We ran r²SCAN with semicore states on an O atom (bonded to 2 In and 1 Zn at 1.93 to 2.27 Å) in amorphous InGaZnO4 of low density (4.75 g/cm³) (defect-free, quenched sample 1) (remark: such values missed their lab check; a learned potential made the glass) and found that its ¹⁷O quadrupolar coupling constant C_Q is -5.01 MHz.